DFT results

monoclinic HfO2, defect pair of a Ti-on-Hf substitution and a Zr-on-Hf substitution, charge +1, spin 1/2, about C1 symmetry, nucleus: Ti with 7 O at 1.88 to 2.24 Å, part of the defect, 2.06 Å from the atom with the most spin
functional: r²SCAN on HSE06 geometries
Voronoi spin population of the atom: -0.035 electrons

4H-SiC, defect pair of a B-on-C substitution and a Ge-on-Si substitution, 4H polytype, charge +1, spin 1, on the hexagonal site of Si and the quasi-cubic site of C, about C1 symmetry, nucleus: Si with 3 C at 1.87 to 1.88 Å and 1 B at 2.00 Å, 2.0 Å from the atom with the most spin
functional: DD-PBE0 on HSE06 geometries
remark: the ground state is unsure
Voronoi spin population of the atom: 0.073 electrons

hexagonal La2O3 (space group P-3m1), Sc-on-La substitution, charge -1, spin 1/2, about Cs symmetry, nucleus: La with 7 O at 2.34 to 2.84 Å, with the most spin
functional: DD-PBE0 on HSE06 geometries
remark: the cell is far too small for this state
Voronoi spin population of the atom: 0.092 electrons

Ge-I, defect pair of substitutional In and substitutional N, at the measured lattice, charge -1, spin 1/2, about C3v symmetry, nucleus: In with 1 N at 2.32 Å and 3 Ge at 2.60 Å, part of the defect, 3.46 Å from the atom with the most spin
functional: DD-PBE0 on HSE06 geometries
remark: the cell is far too small for this state; sensitive to the k-mesh
Voronoi spin population of the atom: 0.019 electrons

monoclinic ZrO2 (space group P2_1/c), defect pair of a F-on-O substitution and a Sr-on-Zr substitution, charge 0, spin 1/2, on the O site with 3 Zr at a mean 2.09 Å, about C1 symmetry, nucleus: F with 2 Zr at 2.09 to 2.23 Å and 1 Sr at 2.30 Å, part of the defect, 3.1 Å from the atom with the most spin
functional: PBEsol on HSE06 geometries
remark: this charge is never the stable one
Voronoi spin population of the atom: 0.000 electrons

alpha-Al2O3, defect pair of a N-on-O substitution and a Zr-on-Al substitution, charge -1, spin 1/2, about C1 symmetry, nucleus: O with 3 Al at 1.81 to 2.04 Å and 1 Zr at 2.22 Å, 2.22 Å from the atom with the most spin
functional: r²SCAN on HSE06 geometries
Voronoi spin population of the atom: 0.042 electrons

HfSiO4 (space group I4_1/amd), Bi-on-Hf substitution, charge 0, spin 1/2, about D2d symmetry, nucleus: Si with 4 O at 1.62 to 1.63 Å, 3.03 Å from the atom with the most spin, mean of 2 alike
functional: DD-PBE0 on HSE06 geometries
Voronoi spin population of the atom: 0.004 electrons

zinc-blende GaP (space group F-43m), Cu on Ga's site, charge -1, spin 1/2, about C1 symmetry, nucleus: Ga with 4 P at 2.34 to 2.37 Å, 3.87 Å from the atom with the most spin
functional: DFT-HSE06
Voronoi spin population of the atom: 0.000 electrons
s contribution to the site's PAW-sphere spin magnetisation: -0.002 electrons
p-projected spin magnetization within the atom's PAW sphere: -0.005 electrons
d-orbital spin population in the atom's PAW sphere: 0.005 electrons

c-Si, defect pair of substitutional Zn and the Cr interstitial, charge +1, spin 3/2, about C3v symmetry, nucleus: Si with 3 Si at 2.36 Å, 1 Zn at 2.55 Å and 1 Cr at 2.61 Å, 2.61 Å from the atom with the most spin, mean of 3 alike
functional: PBEsol on HSE06 geometries
remark: may be spin-contaminated
Voronoi spin population of the atom: -0.008 electrons